First-principles data

With optPBE-vdW, we obtain for the neutral N interstitial (N_i) in RhBi4 (C2/m) (30-atom cell, Rh-rich growth conditions) (remark: doubtful: it includes the strain energy of another functional's geometry) a formation enthalpy of 2.04 eV.
With DFT (PBEsol), we obtain for a neutral Pd monovacancy (V_Pd) in Ba4PtPdBr2 (P2/m) (32 atoms per supercell, pure elements as reference) a formation enthalpy of 1.03 eV.
Calculations on a neutral Pb vacancy (site 2 of 3) in MgPb3S3Se (R3m) (32-atom cell, from the pure elements) with DFT (PBEsol) yield a formation enthalpy of 2.09 eV.
With LAK, we obtain for a neutral Pt monovacancy (V_Pt) in MgScPt (Pnma) (24 atoms per supercell, pure elements as reference) (remark: doubtful: it includes the strain energy of another functional's geometry) a formation enthalpy of 3.31 eV.
Calculations on a neutral Zr antisite on the Ga site (Zr_Ga) in Zr4IrGa (P4/mcc) (24 atoms per supercell, pure elements as reference) with r2SCAN meta-GGA yield a formation enthalpy of 2.12 eV.
Calculations on a neutral Pd antisite on the Pt site (Pd_Pt) in MgPt2Pd8 (P-1) (33 atoms per supercell, pure elements as reference) with BEEF-vdW (remark: doubtful: it includes the strain energy of another functional's geometry) yield a formation enthalpy of 0.02 eV.
Calculations on a neutral Zn monovacancy (V_Zn) (site 3 of 3) in ScZn3InO6 (R3m) (33 atoms per supercell, pure elements as reference) with DFT-LDA (remark: doubtful: it includes the strain energy of another functional's geometry) yield a formation enthalpy of 5.28 eV.
With MACE-MPA-0 (machine-learned potential), we obtain for a neutral Ca monovacancy (V_Ca) in Ca2Cu3Ga (P63/mmc) (36 atoms per supercell, pure elements as reference) a formation enthalpy of 0.88 eV.